Calculations on a surface Hf atom (bonded to 4 O and 2 F, and to O of the adsorbate; 1.0 Å below the adsorbate-free surface's top heavy atom) beside intact adsorbed acetylacetone (enol) on monoclinic HfO<sub>2</sub>(001) after fluorination, with 7.6 F atoms/nm² in bridge sites (adsorbate coverage of 0.95 per nm²) with r2SCAN ΔSCF on r2SCAN+rVV10 geometries (remark: its lab check passed, but had no case like this; one of several forms of this termination; the surface is metastable, as it has a lower form; its calibration, in a metal, may not carry over; less sure for a transition metal in a compound) yield a binding energy E<sub>b</sub> of the hafnium 4f7/2 level with respect to the vacuum level of the surface without adsorbates (calibrated to one measured line) of 22.68 eV. With HSE06 ΔSCF on r2SCAN+rVV10 geometries, we obtain for a Hf atom (in C9H24HfN3; bonded to 3 N, and to O of the surface) of the adsorbed product of the step Hf(NEtMe)4 → Hf(NEtMe)3* + NEtMe* on bare α-quartz SiO2(0001), closed by siloxane bridges (coverage 0.70 per nm²) (remark: its lab check passed, but had no case like this; its calibration, in a metal, may not carry over; the product may have lower forms; less sure for a transition metal in a compound) a binding energy E<sub>b</sub> of the hafnium 4f7/2 level with respect to the vacuum level of the surface without adsorbates (calibrated to one measured line) of 20.68 eV. Calculations on a Hf atom (bonded to O and 11 C, and to O of the surface) of intact adsorbed Hf(MeCp)2Me(OMe) on Ru(0001), with a quarter layer of O in hcp hollows (2×2) (coverage 0.57 per nm²) with PBEsol ΔSCF on r2SCAN+rVV10 geometries (remark: its lab check passed, but had no case like this; its calibration, in a metal, may not carry over; at best metastable, as a reacted form is lower; less sure for a transition metal in a compound) yield a BE(Hf 4f7/2) relative to the Fermi edge with single-line experimental calibration of 15.62 eV. Calculations on a Hf atom (bonded to 3 N and 5 C, and to O of the surface) of intact adsorbed HfCp(NMe2)3 on In<sub>2</sub>O<sub>3</sub>(111) (bixbyite, clean surface) (adsorbate coverage of 0.56 per nm²) with HSE06 ΔSCF on r2SCAN+rVV10 geometries (remark: its lab check passed, but had no case like this; its calibration, in a metal, may not carry over; at best metastable, as a reacted form is lower; less sure for a transition metal in a compound) yield a binding energy E<sub>b</sub> of the hafnium 4f7/2 level with respect to the vacuum level of the surface without adsorbates (calibrated to one measured line) of 21.50 eV. Calculations on a Hf atom (bonded to 4 O, and to 2 O of the surface) of intact adsorbed Hf(OMe)4 on hydroxylated anatase TiO<sub>2</sub>(001) at a terminal OH coverage of 4.7 nm⁻² (adsorbate coverage of 0.78 per nm²) with PBEsol ΔSCF on r2SCAN+rVV10 geometries (remark: its lab check passed, but had no case like this; the real surface's full reconstruction is left out; its calibration, in a metal, may not carry over; less sure for a transition metal in a compound) yield a binding energy E<sub>b</sub> of the hafnium 4f7/2 level with respect to the vacuum level of the surface without adsorbates (calibrated to one measured line) of 21.82 eV.